First-principles data

| Crystal | Symmetry | Case | Method | RMS displacement of Mg along one axis at 298 K (r2SCAN) [Å] |
|---|---|---|---|---|
| MgB9N | R-3m, rhombohedral | element: Mg | r2SCAN, harmonic | 0.104 |